Calculated properties

## the gas-phase ion-pair formation e⁻ + Sc(MeCp)2 → Sc(MeCp)⁺ + MeCp⁻ + e⁻
ωB97M-V//ωB97X-D3(BJ) results
remark: not checked against measurements
thermodynamic energy threshold E_thr at 0 K: 8.15 eV

## I⁻ production by DEA to gas-phase CF2ClI with CF2Cl as the neutral fragment
ωB97M-V//ωB97X-D3(BJ) results
remark: not checked against measurements
thermodynamic energy threshold E_thr at 0 K: -0.88 eV

## dissociative electron ionisation of an isolated SiBrI2 molecule into SiI2⁺, atomic bromine and 2 outgoing electrons
r2SCAN-D4//ωB97X-D3(BJ) results
remark: not checked against measurements
thermodynamic energy threshold E_thr at 0 K: 11.02 eV

## gas-phase dissociative ionization e⁻ + SeMe(NHMe) → Se(NHMe)⁺ + CH3 + 2 e⁻
B2GP-PLYP-D3(BJ)//ωB97X-D3(BJ) results
remark: not checked against measurements
thermodynamic energy threshold E_thr at 0 K: 10.20 eV

## dissociative electron ionisation of an isolated ClO2F molecule into ClO2⁺, atomic fluorine and 2 outgoing electrons
ωB97M-V//ωB97X-D3(BJ) results
remark: not checked against measurements
thermodynamic energy threshold E_thr at 0 K: 12.67 eV

## Cl⁻ production by DEA to gas-phase MgHCl with MgH as the neutral fragment
B2GP-PLYP-D3(BJ)//ωB97X-D3(BJ) results
remark: not checked against measurements
thermodynamic energy threshold E_thr at 0 K: 1.32 eV

## the gas-phase dissociative electron attachment e⁻ + InH2(SMe) → InH2 + SMe⁻
B2GP-PLYP-D3(BJ)//ωB97X-D3(BJ) results
remark: not checked against measurements
thermodynamic energy threshold E_thr at 0 K: 1.40 eV

## gas-phase dissociative ionization e⁻ + PhCF3 → C7H5F2 (SMILES F[C](F)c1ccccc1) + F⁺ + 2 e⁻, parent molecule: trifluoromethylbenzene
r2SCAN-D4//ωB97X-D3(BJ) results
thermodynamic energy threshold E_thr at 0 K: 22.37 eV